Calculated properties

crystal	case	functional	remark	energy difference ΔE (two hydroxyls minus intact molecule) [eV]
one added water molecule (whole or as two hydroxyls) in amorphous In-Ga-Zn oxide (In:Ga:Zn = 5:1:6)	at a site beside a void where it rests at charge 0 as two hydroxyls, with O bonded to Zn at 2.09 Å, In at 2.27 Å, In at 2.30 Å, and O bonded to Zn at 1.96 Å, Zn at 2.05 Å, Zn at 2.23 Å	HSE06 (relaxed in HSE06)	a learned potential made the glass; not checked against measurements, and a related check on crystals missed; one site in one model; includes a lasting rearrangement of the glass	-0.21
one added water molecule (whole or as two hydroxyls) in amorphous In-Zn oxide (In:Zn = 5:1)	mean over sites beside voids	HSE06	a learned potential made the glass; not checked against measurements, and a related check on crystals missed	-0.72
one added water molecule (whole or as two hydroxyls) in amorphous In-Ga-Zn oxide (In:Ga:Zn = 1:3:2)	at a site beside a void where it rests at charge 0 as two hydroxyls, with O bonded to Zn at 2.09 Å, In at 2.27 Å, In at 2.31 Å, and O bonded to Ga at 2.00 Å, Ga at 2.05 Å	DD-PBE0	a learned potential made the glass; not checked against measurements, and a related check on crystals missed; one site in one model	-0.04
one added water molecule (whole or as two hydroxyls) in amorphous In-Ga-Zn oxide (In:Ga:Zn = 2:1:3)	at a site beside a void where it rests at charge 0 as two hydroxyls, with O bonded to Zn at 2.16 Å, In at 2.19 Å, Zn at 2.29 Å, and O bonded to Zn at 2.02 Å, Zn at 2.16 Å, In at 2.16 Å	HSE06 (relaxed in HSE06)	a learned potential made the glass; not checked against measurements, and a related check on crystals missed; one site in one model	-1.23
one added water molecule (whole or as two hydroxyls) in amorphous In-Ga-Zn oxide (In:Ga:Zn = 1:2:1)	at a site beside a void where it rests at charge 0 as two hydroxyls, with O bonded to Ga at 1.83 Å, In at 2.09 Å, and O bonded to In at 2.13 Å, In at 2.28 Å	r²SCAN	a learned potential made the glass; not checked against measurements, and a related check on crystals missed; one site in one model	-0.74
one added water molecule (whole or as two hydroxyls) in amorphous In-Zn oxide (In:Zn = 1:1)	at a site beside a void where it rests at charge 0 as two hydroxyls, with O bonded to In at 2.12 Å, Zn at 2.16 Å, Zn at 2.29 Å, and O bonded to Zn at 2.04 Å, In at 2.29 Å, In at 2.33 Å	HISS	a learned potential made the glass; not checked against measurements, and a related check on crystals missed; one site in one model; includes a lasting rearrangement of the glass	-0.56
interstitial H2O (molecular or as 2 OH) in amorphous InGaZnO4 quenched at 3 K/ps	at a site beside a void where it rests at charge 0 as two hydroxyls, with O bonded to In at 2.18 Å, In at 2.31 Å, Zn at 2.38 Å, and O bonded to Zn at 2.05 Å, In at 2.12 Å, In at 2.38 Å	r²SCAN	a learned potential made the glass; not checked against measurements, and a related check on crystals missed; one site in one model	-0.14
one added water molecule (whole or as two hydroxyls) in amorphous In-Zn oxide (In:Zn = 2:1)	at a site beside a void where it rests at charge 0 as two hydroxyls, with O bonded to Zn at 2.05 Å, In at 2.16 Å, In at 2.22 Å, and O bonded to Zn at 1.93 Å, In at 2.12 Å	HSE06	a learned potential made the glass; not checked against measurements, and a related check on crystals missed; one site in one model	-0.22
H2O/2OH defect from one additional water molecule in amorphous In-Ga-Zn-O (cation composition 2:1:1)	at a site beside a void where it rests at charge 0 as two hydroxyls, with O bonded to In at 2.14 Å, In at 2.14 Å, and O bonded to Zn at 2.06 Å, In at 2.12 Å	HSE06 (relaxed in HSE06)	a learned potential made the glass; not checked against measurements, and a related check on crystals missed; one site in one model	-0.48
one added water molecule (whole or as two hydroxyls) in amorphous Ga-Zn oxide (Ga:Zn = 1:5)	at a site beside a void where it rests at charge 0 as two hydroxyls, with O bonded to Zn at 1.95 Å, Zn at 1.96 Å, and O bonded to Zn at 2.02 Å, Ga at 2.05 Å, Zn at 2.06 Å	r²SCAN	a learned potential made the glass; not checked against measurements, and a related check on crystals missed; one site in one model	-1.12
one added water molecule (whole or as two hydroxyls) in amorphous In-Ga oxide (In:Ga = 3:1)	mean of void-adjacent sites	r²SCAN	a learned potential made the glass; not checked against measurements, and a related check on crystals missed	-0.64
one added water molecule (whole or as two hydroxyls) in amorphous Ga-Zn oxide (Ga:Zn = 1:1)	at a site beside a void where it rests at charge 0 as two hydroxyls, with O bonded to Zn at 1.93 Å, Zn at 2.00 Å, Zn at 2.10 Å, and O bonded to Zn at 1.90 Å	HSE06	a learned potential made the glass; not checked against measurements, and a related check on crystals missed; one site in one model	-0.05
one added water molecule (whole or as two hydroxyls) in amorphous In-Ga-Zn oxide (In:Ga:Zn = 3:1:2)	at a site beside a void where it rests at charge 0 as two hydroxyls, with O bonded to Ga at 2.10 Å, In at 2.31 Å, In at 2.42 Å, and O bonded to Ga at 1.93 Å, In at 2.12 Å, Zn at 2.40 Å	HISS	a learned potential made the glass; not checked against measurements, and a related check on crystals missed; one site in one model; includes a lasting rearrangement of the glass	-0.73
additional H2O unit in noncrystalline Ga2O3 (present as the molecule or as two hydroxyl species)	at a site beside a void where it rests at charge 0 as a whole molecule, with O bonded to Ga at 2.20 Å	r²SCAN	a learned potential made the glass; not checked against measurements, and a related check on crystals missed; one site in one model	0.19
H2O/2OH defect from one additional water molecule in amorphous In-Ga-Zn-O (cation composition 3:1:1)	at a site beside a void where it rests at charge 0 as two hydroxyls, with O bonded to In at 2.15 Å, In at 2.18 Å, Zn at 2.24 Å, and O bonded to In at 2.12 Å, In at 2.29 Å	DD-PBE0	a learned potential made the glass; not checked against measurements, and a related check on crystals missed; one site in one model	-0.51
one added water molecule (whole or as two hydroxyls) in amorphous In-Zn oxide (In:Zn = 1:5)	at a site beside a void where it rests at charge 0 as two hydroxyls, with O bonded to Zn at 1.94 Å, Zn at 1.98 Å, Zn at 2.30 Å, and O bonded to Zn at 1.97 Å, Zn at 2.16 Å, Zn at 2.22 Å	HSE06 (relaxed in HSE06)	a learned potential made the glass; not checked against measurements, and a related check on crystals missed; one site in one model	-1.09
H2O/2OH defect from one additional water molecule in amorphous In-Ga-Zn-O (cation composition 2:1:2)	at a site beside a void where it rests at charge 0 as a whole molecule, with O bonded to Zn at 2.07 Å	HSE06 (relaxed in HSE06)	a learned potential made the glass; not checked against measurements, and a related check on crystals missed; one site in one model; the glass itself moved as HSE06 relaxed it	-0.01
one added water molecule (whole or as two hydroxyls) in amorphous In-Zn oxide (In:Zn = 1:2)	at a site beside a void where it rests at charge 0 as two hydroxyls, with O bonded to Zn at 1.96 Å, Zn at 1.99 Å, In at 2.21 Å, and O bonded to Zn at 1.95 Å, Zn at 2.11 Å	HSE06	a learned potential made the glass; not checked against measurements, and a related check on crystals missed; one site in one model	-0.13
H2O/2OH defect from one additional water molecule in amorphous In-Ga-Zn-O (cation composition 2:3:1)	at a site beside a void where it rests at charge 0 as a whole molecule, with O bonded to In at 2.26 Å	HSE06	a learned potential made the glass; not checked against measurements, and a related check on crystals missed; one site in one model	0.07
additional H2O unit in noncrystalline In2O3 (present as the molecule or as two hydroxyl species)	at a site beside a void where it rests at charge 0 as two hydroxyls, with O bonded to In at 2.14 Å, In at 2.20 Å, and O bonded to In at 2.15 Å, In at 2.22 Å, In at 2.23 Å	HISS	a learned potential made the glass; not checked against measurements, and a related check on crystals missed; one site in one model	-0.89
H2O/2OH defect from one additional water molecule in amorphous In-Ga-Zn-O (cation composition 5:1:3)	at a site beside a void where it rests at charge 0 as two hydroxyls, with O bonded to Zn at 1.93 Å, In at 2.14 Å, and O bonded to In at 2.18 Å, Zn at 2.22 Å, In at 2.25 Å	HISS	a learned potential made the glass; not checked against measurements, and a related check on crystals missed; one site in one model	-0.44
one added water molecule (whole or as two hydroxyls) in amorphous In-Zn oxide (In:Zn = 1:3)	at a site beside a void where it rests at charge 0 as two hydroxyls, with O bonded to Zn at 2.00 Å, Zn at 2.02 Å, Zn at 2.04 Å, and O bonded to In at 2.16 Å, Zn at 2.21 Å, Zn at 2.26 Å	r²SCAN	a learned potential made the glass; not checked against measurements, and a related check on crystals missed; one site in one model	-0.52
one added water molecule (whole or as two hydroxyls) in amorphous In-Ga-Zn oxide (In:Ga:Zn = 4:1:1)	mean over sites beside voids	r²SCAN	a learned potential made the glass; not checked against measurements, and a related check on crystals missed	-0.67
H2O/2OH defect from one additional water molecule in amorphous In-Ga-Zn-O (cation composition 1:3:6)	at a site beside a void where it rests at charge 0 as two hydroxyls, with O bonded to Zn at 1.95 Å, Zn at 1.99 Å, Ga at 2.29 Å, and O bonded to Zn at 1.95 Å, Zn at 2.02 Å	HSE06	a learned potential made the glass; not checked against measurements, and a related check on crystals missed; one site in one model	-0.01
H2O/2OH defect from one additional water molecule in amorphous In-Ga-Zn-O (cation composition 10:1:1)	at a site beside a void where it rests at charge 0 as two hydroxyls, with O bonded to In at 2.18 Å, In at 2.29 Å, In at 2.45 Å, and O bonded to Zn at 2.07 Å, In at 2.29 Å, In at 2.44 Å	HISS	a learned potential made the glass; not checked against measurements, and a related check on crystals missed; one site in one model; includes a lasting rearrangement of the glass	-0.81
one added water molecule (whole or as two hydroxyls) in amorphous In-Ga oxide (In:Ga = 1:2)	at a site beside a void where it rests at charge 0 as two hydroxyls, with O bonded to Ga at 1.92 Å, Ga at 2.12 Å, In at 2.48 Å, and O bonded to Ga at 1.98 Å, Ga at 1.98 Å	HSE06 (relaxed in HSE06)	a learned potential made the glass; not checked against measurements, and a related check on crystals missed; one site in one model	-1.14
one added water molecule (whole or as two hydroxyls) in amorphous Ga-Zn oxide (Ga:Zn = 5:1)	at a site beside a void where it rests at charge 0 as two hydroxyls, with O bonded to Ga at 1.93 Å, Ga at 2.11 Å, Ga at 2.11 Å, and O bonded to Ga at 1.93 Å, Ga at 1.97 Å	r²SCAN	a learned potential made the glass; not checked against measurements, and a related check on crystals missed; one site in one model	-0.24
H2O/2OH defect from one additional water molecule in amorphous In-Ga-Zn-O (cation composition 1:1:2)	at a site beside a void where it rests at charge 0 as two hydroxyls, with O bonded to Ga at 1.88 Å, In at 2.18 Å, and O bonded to Zn at 1.99 Å, Ga at 2.06 Å, Zn at 2.09 Å	DD-PBE0	a learned potential made the glass; not checked against measurements, and a related check on crystals missed; one site in one model	-0.39
one added water molecule (whole or as two hydroxyls) in amorphous In-Ga oxide (In:Ga = 1:1)	at a site beside a void where it rests at charge 0 as two hydroxyls, with O bonded to Ga at 1.86 Å, In at 2.14 Å, and O bonded to Ga at 2.01 Å, In at 2.41 Å, In at 2.60 Å	HSE06	a learned potential made the glass; not checked against measurements, and a related check on crystals missed; one site in one model	-0.59
one added water molecule (whole or as two hydroxyls) in amorphous Ga-Zn oxide (Ga:Zn = 1:2)	at a site beside a void where it rests at charge 0 as two hydroxyls, with O bonded to Ga at 1.90 Å, Zn at 2.02 Å, Zn at 2.43 Å, and O bonded to Zn at 1.96 Å, Zn at 1.97 Å	r²SCAN	a learned potential made the glass; not checked against measurements, and a related check on crystals missed; one site in one model	-0.26
one added water molecule (whole or as two hydroxyls) in amorphous In-Ga oxide (In:Ga = 2:1)	at a site beside a void where it rests at charge 0 as two hydroxyls, with O bonded to Ga at 1.86 Å, In at 2.16 Å, and O bonded to Ga at 1.87 Å, In at 2.17 Å	HISS	a learned potential made the glass; not checked against measurements, and a related check on crystals missed; one site in one model	-0.98
H2O/2OH defect from one additional water molecule in amorphous In-Ga-Zn-O (cation composition 3:2:1)	at a site beside a void where it rests at charge 0 as two hydroxyls, with O bonded to Ga at 1.98 Å, In at 2.23 Å, In at 2.44 Å, and O bonded to Ga at 1.97 Å, In at 2.18 Å	HISS	a learned potential made the glass; not checked against measurements, and a related check on crystals missed; one site in one model	-1.05